First-principles data

CrPtPdCu [F222] by r2SCAN -> unit-cell parameter a 5.544 Å, unit-cell edge length b 5.549 Å, lattice constant c 7.223 Å, density 12.46 g cm⁻³, mean nearest-neighbour distance 2.666 Å, average distance from Cr to its 12 nearest neighbors 2.702 Å
hafnium vanadium phosphide HfV3P2 [I4mm], (110) plane strained biaxially by -1.5% by HSE06 -> atomic volume 13.5 Å3/atom